DFT results

LiTaSiO5 (C2/c) was studied in r2SCAN shifted to the HSE06 gap, where its refractive index in the long-wavelength limit equals 1.82, its clamped-ion dielectric permittivity ε(∞) equals 3.33, its index of refraction n for 589 nm light equals 1.86, its Δn (long-wavelength limit) equals 0.086, its birefringence at a wavelength of 589 nm equals 0.094 and its reciprocal dispersive power equals 37.

intermetallic LaIrPtIn5 (Imm2, No. 44) was studied in r2SCAN meta-GGA, where its imaginary part of the dielectric constant due to interband transitions at 0.5 eV equals 35, its imaginary part of the dielectric constant due to interband transitions at 0.75 eV equals 41, its imaginary part of the dielectric constant due to interband transitions at 1 eV equals 38, its imaginary part of the dielectric constant due to interband transitions at 1.25 eV equals 34, its imaginary part of the dielectric constant due to interband transitions at 1.5 eV equals 27 and its imaginary part of the dielectric constant due to interband transitions at 2 eV equals 20.

Within r2SCAN meta-GGA, the vanadium iridium gallium carbide V4IrGaC2 (P-6m2, No. 187) is found to have a number of 3d electrons per vanadium atom in filled states of 3.9, a V 3d-band center vs. EF (occupied states) of -2.81 eV, a number of 5d electrons per iridium atom in filled states of 7.9, an Ir 5d-band center vs. EF (occupied states) of -3.43 eV, a number of 4s electrons per gallium atom in filled states of 1.1 and a Ga 4s-band center vs. EF (occupied states) of -6.70 eV.

intermetallic Ti2Pd3Au (P4mm, No. 99) was studied in r2SCAN meta-GGA, where its bandgap calculated with spin–orbit coupling (SOC) equals 0.00 eV.